Calculated properties

gaseous ZrClI, name: chloroiodozirconium; B2GP-PLYP-D3(BJ)//ωB97X-D3(BJ) (remark: not a one-electron transition, so may not be a spectrum's first strong band); vertical ionization energy: 7.36 eV
gaseous GeH2(iPr), name: dihydrido(isopropyl)germanium; r2SCAN-D4//ωB97X-D3(BJ) (remark: not checked against measurements); vertical ionization energy: 8.01 eV; adiabatic ionization energy: 7.13 eV; vertical electron affinity: 0.81 eV; adiabatic electron affinity: 1.46 eV; anion vertical detachment energy: 1.91 eV
gaseous AlOCl2, name: dichlorooxoaluminium; B2GP-PLYP-D3(BJ)//ωB97X-D3(BJ) (remark: not checked against measurements); vertical ionization energy: 12.21 eV; adiabatic ionization energy (the cation is rearranged): 10.30 eV; vertical electron affinity: 3.15 eV; adiabatic electron affinity: 3.64 eV; anion vertical detachment energy: 4.13 eV
gaseous SiF4(NH3), name: amminetetrafluorosilicon; PBE0-D3(BJ)//ωB97X-D3(BJ) (remark: not checked against measurements); vertical ionization energy: 12.68 eV; adiabatic ionization energy (the cation is in loosely held pieces): 10.00 eV
gaseous WF, name: tungsten monofluoride; CCSD(T)//ωB97X-D3(BJ) (remark: not checked against measurements; includes a large, rough spin-orbit shift); vertical ionization energy: 8.19 eV; adiabatic ionization energy: 8.00 eV
gaseous GaMe2Ph, name: dimethyl(phenyl)gallium; PBE0-D3(BJ)//ωB97X-D3(BJ) (remark: not checked against measurements); vertical ionization energy: 8.92 eV; adiabatic ionization energy: 8.30 eV; adiabatic electron affinity: 0.13 eV; anion vertical detachment energy: 0.88 eV
gaseous Se(SMe)2, name: bis(methanethiolato)selenium; B2GP-PLYP-D3(BJ)//ωB97X-D3(BJ) (remark: not checked against measurements); vertical ionization energy: 8.60 eV; adiabatic ionization energy: 7.96 eV; adiabatic electron affinity: 0.79 eV; anion vertical detachment energy: 2.00 eV
gaseous TaO2I, name: iododioxotantalum; r2SCAN-D4//ωB97X-D3(BJ) (remark: not checked against measurements); vertical ionization energy: 9.81 eV; adiabatic ionization energy: 9.67 eV; adiabatic electron affinity: 2.79 eV
gaseous SiMe2Br, name: bromodimethylsilicon; CCSD(T)//ωB97X-D3(BJ) (remark: not checked against measurements); vertical ionization energy: 7.80 eV; adiabatic ionization energy: 6.71 eV; vertical electron affinity: 0.91 eV; adiabatic electron affinity: 1.71 eV; anion vertical detachment energy: 2.37 eV
gaseous Fe(PF3)2, name: bis(trifluorophosphine)iron; B2GP-PLYP-D3(BJ)//ωB97X-D3(BJ) (remark: not checked against measurements; spin-contaminated); vertical ionization energy: 7.42 eV; adiabatic ionization energy: 6.11 eV; vertical electron affinity: 1.01 eV; adiabatic electron affinity: 1.23 eV; anion vertical detachment energy: 1.52 eV
gaseous CFClBrI, name: bromochlorofluoroiodomethane; r2SCAN-D4//ωB97X-D3(BJ) (remark: this method's mean absolute error is over its lab check's limit); vertical ionization energy: 9.56 eV
gaseous NbF2, name: niobium difluoride; PBE0-D3(BJ)//ωB97X-D3(BJ) (remark: not checked against measurements); vertical ionization energy: 8.29 eV; adiabatic ionization energy: 8.12 eV; vertical electron affinity: 0.80 eV; adiabatic electron affinity: 0.82 eV; anion vertical detachment energy: 0.88 eV
gaseous Rh(C4H6), name: (butadiene)rhodium; B2GP-PLYP-D3(BJ)//ωB97X-D3(BJ) (remark: not checked against measurements); vertical ionization energy: 6.36 eV; adiabatic ionization energy: 6.02 eV
gaseous Ta(SiH3)Cl4, name: tetrachloro(silyl)tantalum; r2SCAN-D4//ωB97X-D3(BJ) (remark: not checked against measurements); vertical ionization energy: 9.27 eV; adiabatic ionization energy (the cation is rearranged): 8.08 eV; vertical electron affinity: 1.78 eV; adiabatic electron affinity: 2.23 eV; anion vertical detachment energy: 2.61 eV
gaseous SiFBrI2, name: bromofluorodiiodosilane; B2GP-PLYP-D3(BJ)//ωB97X-D3(BJ); vertical ionization energy: 9.69 eV; adiabatic ionization energy: 9.46 eV
gaseous SnCl2(NHMe2), name: dichloro(dimethylamine)tin; B2GP-PLYP-D3(BJ)//ωB97X-D3(BJ) (remark: not checked against measurements); vertical ionization energy: 8.97 eV; adiabatic ionization energy: 8.50 eV; adiabatic electron affinity: 0.71 eV; anion vertical detachment energy: 2.01 eV
gaseous SiMe3(NH2), name: aminotrimethylsilane; r2SCAN-D4//ωB97X-D3(BJ) (remark: not checked against measurements); vertical ionization energy: 8.82 eV; adiabatic ionization energy: 8.44 eV
gaseous Cu(NMe2)2, name: bis(dimethylamido)copper; B2GP-PLYP-D3(BJ)//ωB97X-D3(BJ) (remark: not checked against measurements; the double hybrid and the other functionals disagree); vertical ionization energy: 5.84 eV; vertical electron affinity: 2.03 eV; adiabatic electron affinity: 2.31 eV
gaseous MoF5(SMe), name: pentafluoro(methanethiolato)molybdenum; PBE0-D3(BJ)//ωB97X-D3(BJ) (remark: not checked against measurements); vertical ionization energy: 10.46 eV; adiabatic ionization energy: 9.52 eV; vertical electron affinity: 3.06 eV; adiabatic electron affinity: 3.82 eV; anion vertical detachment energy: 4.16 eV
gaseous HfCl2Br, name: bromodichlorohafnium; PBE0-D3(BJ)//ωB97X-D3(BJ) (remark: not checked against measurements); vertical ionization energy: 7.97 eV; adiabatic ionization energy: 7.68 eV; vertical electron affinity: 1.20 eV; adiabatic electron affinity: 1.21 eV; anion vertical detachment energy: 1.33 eV
gaseous Ru(NMe2)3, name: tris(dimethylamido)ruthenium; r2SCAN-D4//ωB97X-D3(BJ) (remark: not checked against measurements); vertical ionization energy: 6.67 eV; adiabatic ionization energy: 6.08 eV; vertical electron affinity: 0.42 eV; adiabatic electron affinity: 0.58 eV; anion vertical detachment energy: 0.51 eV
gaseous WO2(NMe2)2, name: bis(dimethylamido)dioxotungsten; PBE0-D3(BJ)//ωB97X-D3(BJ) (remark: not checked against measurements); vertical ionization energy: 8.15 eV; adiabatic ionization energy: 8.02 eV; adiabatic electron affinity: 0.46 eV; anion vertical detachment energy: 1.56 eV
gaseous SiCl2(SMe2), name: dichloro(dimethyl sulfide)silicon; CCSD(T)//ωB97X-D3(BJ) (remark: not checked against measurements); vertical ionization energy: 8.37 eV; adiabatic ionization energy: 7.62 eV; adiabatic electron affinity (the anion is in loosely held pieces): 0.81 eV; anion vertical detachment energy (the anion is in loosely held pieces): 1.71 eV
gaseous Mo(MeCp), name: (methylcyclopentadienyl)molybdenum; PBE0-D3(BJ)//ωB97X-D3(BJ); vertical ionization energy: 5.96 eV; adiabatic ionization energy: 5.57 eV
gaseous Sb(NH2), name: amidoantimony; PBE0-D3(BJ)//ωB97X-D3(BJ) (remark: not checked against measurements; a ground state's spin is unsure); vertical ionization energy: 7.59 eV; adiabatic ionization energy: 7.37 eV; vertical electron affinity: 0.85 eV; adiabatic electron affinity: 0.92 eV
gaseous SiH2Ph, name: dihydrido(phenyl)silicon; PBE0-D3(BJ)//ωB97X-D3(BJ) (remark: not checked against measurements); vertical ionization energy: 7.51 eV; adiabatic ionization energy: 6.83 eV; vertical electron affinity: 0.98 eV; adiabatic electron affinity: 1.39 eV; anion vertical detachment energy: 1.84 eV
gaseous Hf(NH2)4, name: tetraamidohafnium; B2GP-PLYP-D3(BJ)//ωB97X-D3(BJ) (remark: not checked against measurements); vertical ionization energy: 8.90 eV; adiabatic ionization energy: 8.26 eV
gaseous ZnMe(NiPr2), name: (diisopropylamido)(methyl)zinc; PBE0-D3(BJ)//ωB97X-D3(BJ) (remark: not checked against measurements); vertical ionization energy: 7.11 eV; adiabatic ionization energy: 6.88 eV
gaseous SnCl3(OSiH3), name: trichloro(siloxo)tin; B2GP-PLYP-D3(BJ)//ωB97X-D3(BJ) (remark: not checked against measurements); vertical ionization energy: 11.55 eV; vertical electron affinity: 1.13 eV; adiabatic electron affinity: 2.40 eV; anion vertical detachment energy: 3.75 eV
gaseous VOCl2, name: dichlorooxovanadium; B2GP-PLYP-D3(BJ)//ωB97X-D3(BJ) (remark: not checked against measurements); vertical ionization energy: 9.39 eV; adiabatic ionization energy: 9.22 eV; vertical electron affinity: 2.19 eV; adiabatic electron affinity: 2.57 eV
gaseous RuCl2Br2, name: dibromodichlororuthenium; r2SCAN-D4//ωB97X-D3(BJ) (remark: not checked against measurements); vertical ionization energy: 8.85 eV; adiabatic ionization energy: 8.88 eV; vertical electron affinity: 2.73 eV; adiabatic electron affinity: 3.86 eV; anion vertical detachment energy: 4.23 eV
gaseous 1-C4F8, name: octafluoro-1-butene; r2SCAN-D4//ωB97X-D3(BJ) (remark: this method's mean absolute error is over its lab check's limit); vertical ionization energy: 10.49 eV; adiabatic electron affinity: 0.55 eV